DFT results

According to r²SCAN+D3(BJ), triclinic V2HgCdO6 in P1 has a bulk modulus B of 55 GPa.
At the HSE level, aluminum replacing silicon (Al_Si) (3-fold site) in monoclinic Cu4Sc3Si4 in C2/m (substitution level 1/12) shows a substitutional energy of 1.09 eV.
At the GGA-PBEsol level, monoclinic ZrHfLiN3 in C2/m (remark: doubtful: it relaxed to a cell whose proportions differ from the given one's by over 8%) shows a m_e* of 0.62 mₑ.
According to HSEsol, nitrogen replacing oxygen (N_O) (next to 1 Nb) in tetragonal MoNbO5 in P4/nmm (substitution level 1/20) has a N(E) within ~0.4 eV of E_F of 0.171 states/eV per atom.
According to GGA-PBEsol, a (010)-oriented surface of orthorhombic GaIn2Ba in Amm2 (thickness t = 12.6 Å) has an electron work function of 3.44 eV.
At the r²SCAN+SOC level, a neutral copper interstitial (Cu_i) in triclinic Cd5S2Se2Te in P1 (supercell size: 30 atoms, reference: pure elements) (remark: doubtful: it includes the strain energy of another functional's geometry) shows a formation energy of 1.97 eV.
According to GGA-PBEsol, a neutral aluminum antisite on the magnesium site (Al_Mg) in tetragonal Al2MgSe4 in I-4 (supercell size: 56 atoms, reference: pure elements) (remark: doubtful) has a formation energy of 2.22 eV.
At the r²SCAN level, a (11-20)-oriented surface of hexagonal VNbTa2N4 in P-6m2 (thickness t = 4.3 Å) shows a theoretical band gap of 0.00 eV.
At the GGA-PBEsol level, copper replacing silver (Cu_Ag) (site 2 of 4) in orthorhombic AlAg in Fmm2 (substitution level 1/12) (remark: doubtful: it relaxed to a cell whose proportions differ from the given one's by over 8%) shows a N(E) within ~0.4 eV of E_F of 0.352 states/eV per atom.
At the GGA-PBEsol level, rhombohedral GaCoV3Se8 in R3m shows a N(E) within ~0.4 eV of E_F of 0.561 states/eV per atom, a spin polarization near the Fermi level of -18.45 % and a highest spin moment of any atom of 0.609 Bohr magnetons.
According to r²SCAN+rVV10, a neutral cobalt antisite on the scandium site (Co_Sc) in hexagonal Co3Sc2Si in P6_3/mmc (36-site supercell) has a N(E) within ~0.4 eV of E_F of 0.723 states/eV per atom, a spin polarization near the Fermi level of -34.20 %, a net spin magnetisation per cell of 16.53 Bohr magnetons and a highest spin moment of any atom of 1.780 Bohr magnetons.
According to PBE0@PBE, a neutral sulfur-site vacancy (V_S) in trigonal ordered MoS0.5Se1.5 in P3m1 (24-site supercell) has a theoretical largest E_g near the Fermi energy of 1.082 eV and a theoretical energy gap between occupied and unoccupied states of 1.082 eV.
At the HSE level, iron replacing silicon (Fe_Si) in HP3-SiS2 (doped with 25% iron) (remark: doubtful) shows a relative change in volume per atom of 1.865 %.
According to r²SCAN, a neutral tin-site vacancy (V_Sn) in tetragonal SnHf2Sb3 in P-4m2 (24-site supercell) has a N(E) within ~0.4 eV of E_F of 0.340 states/eV per atom.
At the r²SCAN level, indium replacing zinc (In_Zn) (next to 2 Se and 2 Te) in orthorhombic Zn4SSe2Te in Amm2 (substitution level 1/16) shows a substitutional energy of 1.77 eV.
At the r²SCAN level, Si substituting for Ni in L12 PtNi3 in Pm-3m (1 in 24) (remark: doubtful) shows a net spin magnetisation per cell of 20.99 Bohr magnetons.